r²SCAN predicts that a Zn atom (bonded to 4 O; 2.91 Å from the defect) at an O vacancy holding one H (charge +1; as H on metal; the missing O was bonded to 1 Ga and 3 Zn; nearest metals Zn at 1.8 Å, Zn at 1.8 Å, Zn at 2.7 Å, Zn at 2.9 Å and Ga at 2.9 Å) in amorphous indium gallium zinc oxide with an atomic ratio of In:Ga:Zn = 1:3:6 (remark: such values missed their lab check; a learned potential made the glass; includes a lasting rearrangement of the glass; the sign means little, as η is near 1) has a quadrupole coupling C_Q of ⁶⁷Zn of -12.0 MHz and a field-gradient asymmetry η of 0.90.